Au (Fm-3m), interstitial Cl atom, a further low-energy defect structure, 6 Au adjacent to the Cl atom, which lies 2.06 Å from the closest ideal Au site by RPBE on rescaled r²SCAN geometries (remark: not checked against measurements; the small cell strains the interstitial, raising its energy) -> energy relative to the most stable r2SCAN site (Cl with 4 Au neighbors) excluding zero-point energy 0.26 eV
Ti2N (P42/mnm), interstitial B atom, competing low-energy geometry, B_N plus the kicked-out N in an off-lattice position, B coordination: 6 Ti + 1 N, d(B–nearest ideal N site) = 0.18 Å by RPBE on rescaled r²SCAN geometries (remark: not checked against measurements) -> energy relative to the most stable r2SCAN site (B with 6 Ti and 2 N neighbors) excluding zero-point energy 0.10 eV